Simulation summary

| Crystal | Space group | System | Theory | Remark | Result |
|---|---|---|---|---|---|
| Hf₆CN₅ | P-3m1 | +0.5% [1-100] uniaxial strain | r²SCAN | - | calculated E_g 0.00 eV |
| Ga3Al2P2Sb3 | Cm | - | PET-OMat-S (machine-learned potential) | - | θ_D^el 310.0 K |
| In₇GaAsSb₇ | Cm | - | RPBE | doubtful: it includes the strain energy of another functional's geometry | E_f -0.13 eV/atom |
| PtPdSe₂S₂ | - | two-dimensional structure, uniaxial ε = +1% along the shortest lattice translation | HSE06@PBE | - | calculated E_g^dir 2.326 eV |